Computed values

## amorphous In-Zn oxide (In:Zn = 1:2), O atom (bonded to 1 In and 3 Zn; 2.96 Å from the defect) at interstitial H (charge -1; as a hydroxyl; nearest metals Zn at 2.2 Å, Zn at 2.4 Å, Zn at 2.5 Å, Zn at 2.5 Å and Zn at 2.6 Å)
DFT (r2SCAN) results
remark: not checked against measurements; a learned potential made the glass; it may ionize in a larger cell; metals trap two of the electrons, and in HSE06 such forms are almost never as stable as charge +1; includes a lasting rearrangement of the glass; without the cell's charged background, about 0.2 eV higher per unit of positive charge; with the core hole its sign may differ
initial-state O 1s core-level shift (CLS) from the mean O binding energy in the defect-free film: -0.31 eV
O 1s binding energy shift in the initial-state approximation, relative to the same atom without the defect: 0.15 eV

## disilicon dinitride oxide (Cmc2_1), vanadium in an interstitial position, lowest-energy structure on the migration pathway
DFT-PBEsol results
remark: a rival form or path lies close; the supercell may bias an open shell's anisotropy; not checked against measurements
algebraically smallest eigenvalue of Pij, the elastic dipole tensor, in the +2 charge state with EF at the valence-band edge (positive if the crystal expands): -14.3 eV
elastic dipole P_mid (intermediate eigenvalue, positive for outward expansion of the crystal), charge +2, EF = VBM: -8.0 eV
largest principal value of the elastic dipole tensor in charge state +2 with the Fermi level at the VBM (positive for lattice expansion): -5.0 eV

## Si(100)-2×1 saturated with coadsorbed NH2 and H (one pair per dimer, all NH2 on one side of the row), reaction N-H* + AlCl3 → N-AlCl2* + HCl (first ligand exchange), simulation box cross-sectional area: 1.18 nm2
transition-state theory on rev-vdW-DF2//r²SCAN+rVV10 results
remark: r2SCAN+rVV10 missed its lab check on barriers; the products lie above the transition state; the saddle may be that of another motion
log10 surface reaction rate constant (s⁻¹, from the adsorbed state, 100 °C): 2.8
log10 surface reaction rate constant (s⁻¹, from the adsorbed state, 200 °C): 5.1
log10 surface reaction rate constant (s⁻¹, from the adsorbed state, 300 °C): 6.6
log10 surface reaction rate constant (s⁻¹, from the adsorbed state, 400 °C): 7.7

## reaction Co(iPr-dad)2* → Co(iPr-dad)* + iPr-dad* on Co/Si-terminated CoSi(100) precovered with 0.6 iPr-dad per nm², 1.56 nm² cell, iPr-dad: 1,4-diisopropyl-1,4-diazabutadiene
harmonic transition-state theory on r²SCAN+rVV10//rev-vdW-DF2 results
remark: the same calculation in rev-vdW-DF2 missed its lab check on clean surfaces' barriers; the energy of spin polarization is rev-vdW-DF2's; close to its periodic image, so may depend on the cell's size; a lower path may have been missed; only an estimate, as no saddle converged; the slab's lower magnetic state isn't used; may be too fast, as any rise to the separated fragments isn't counted; may be off by tenths of an eV, from the treatment of spin
log10 of the forward rate coefficient in s⁻¹ at 200 °C: -5.8
log10 of the forward rate coefficient in s⁻¹ at 300 °C: -2.7
log10 of the forward rate coefficient in s⁻¹ at 400 °C: -0.5